{"compound": "Fe6PtCo", "space_group": "No. 123", "method": "LDA", "net spin moment [μB/atom]": 2.2}
{"compound": "MnB2", "space_group": "P6/mmm", "system": "+3% biaxial strain in the (0001) plane, other dimensions held", "method": "LDA", "net spin moment [μB/atom]": 0.0, "experimental value": "unstrained MnB2 (AlB2 type, P6/mmm): saturation moment per atom 0.0833 μB (bulk magnetic measurements)"}
{"compound": "ZnTiSn", "space_group": "P63/mmc", "method": "RPBE", "net spin moment [μB/atom]": 0.3}
{"compound": "chromium germanium telluride (CrGeTe3)", "system": "two-dimensional structure", "method": "PBE", "net spin moment [μB/atom]": 0.6}
{"compound": "LiFe2AgO6", "space_group": "No. 155", "method": "SCAN", "net spin moment [μB/atom]": 0.6}
{"compound": "ReCoCuPb", "space_group": "No. 216", "method": "r2SCAN", "net spin moment [μB/atom]": 0.8}
{"compound": "nickel oxide (NiO)", "system": "two-dimensional structure, +2% biaxial strain in its plane", "method": "PW91", "net spin moment [μB/atom]": 0.6}
{"compound": "CsCl-type MnRh", "method": "r2SCAN+rVV10", "net spin moment [μB/atom]": 2.1}
{"compound": "HgFeF5", "space_group": "No. 15", "method": "r2SCAN", "net spin moment [μB/atom]": 0.0}
{"compound": "manganese telluride (MnTe)", "space_group": "No. 63", "method": "rev-vdW-DF2", "net spin moment [μB/atom]": 0.0}
{"compound": "Cu2CdSnO4", "space_group": "No. 164", "system": "at 20 GPa", "method": "RPBE+D3", "net spin moment [μB/atom]": 0.0}
{"compound": "Fe2AsBr", "space_group": "No. 187", "system": "at 15 GPa", "method": "PBE", "net spin moment [μB/atom]": 0.7}